CrSe3O8H (space group P21/c)
functional: r²SCAN+U shifted to the HSE06 gap
direct optical absorption onset E_onset at 10 μm⁻¹: 5.18 eV

C10H10AuClN2S2 (space group C2/c), 197Au Mössbauer effect
functional: r²SCAN+rVV10
ΔE_Q(Au): -6.86 mm/s
EFG V_zz (Au): -63.1 ×10²¹ V/m²
electric field gradient asymmetry η at the gold nucleus: 0.39

CrMgO4 (space group Cmcm), O vacancy (V_O), 8f site, fractional coordinates 0, 0.25, 0.04
functional: HSE06 hybrid DFT
remark: further charges may be stable
ε(1+/0) − E_v: 2.19 eV
E_c − ε(1+/0): 1.60 eV

AgRbF3 (space group I4/mcm)
functional: r2SCAN meta-GGA
lightness (L*): 84
CIE a*: -25
CIELAB b*: 65
chroma (C*_ab): 69